| compound | case | functional | remark | result |
|---|---|---|---|---|
| N₂ as a molecular interstitial in an amorphous oxide with cation composition In:Ga = 1:2 | q = 0, uncoordinated N₂ molecule, no metal bonded to either N | DFT (r2SCAN) | a learned potential made the glass | N–N bond length 1.102 Å; wavenumber of the highest harmonic normal mode of the defect in a frozen host 2294 cm-1; mean q_Bader of that N -0.09 e |
| free-standing (011) slab of polar orthorhombic (Pca21) ZrO₂ with 8 cation layers | bulk P ∥ c, 1×2 cell, 3 × [OH⁻(ads) on the +P face, H⁺(ads) on the −P face] per 76 Å² cell | one-shot HSE06 on r2SCAN+rVV10 orbitals and geometries | not checked against measurements; it may have no barrier to the lower form; sensitive to the arrangement of H; only metastable; the k-mesh can miss a band edge | ionization potential of the positively poled surface 7.08 eV; IE of the P⁻ face 7.11 eV; E_ea (positively polarised face) 2.09 eV; electron affinity of the negative polar surface 2.12 eV; calculated energy gap (counting any surface states) 5.0 eV |
| gas-phase reaction CH3NC(CH3)NCO → CH3NC(CH3)N + CO | - | rev-vdW-DF2//PBE0-D3(BJ) | not checked against measurements; a species has a lower, rearranged form | molar reaction enthalpy at 298 K 343.2 kJ mol⁻¹ |
| a-HfO₂ | reaction Hf-O + NH3 → Hf-NH2 + H-O of one molecule with one Hf-O bond, representative scissile bond of 2.25 Å, attacked Hf center 6-fold coordinated by O, departing O 3-fold by Hf, angled 106° and 140° from that bond | r2SCAN on r2SCAN+rVV10 geometries | the same calculation in r2SCAN+rVV10 missed its lab check on reaction energies; a learned potential made the glass; other bonds change too; the search is unsure in glasses with a metal; the attacked bond doesn't fully break | Δ_rE relative to the infinitely separated molecule and glass, negative if exoergic 1.60 eV |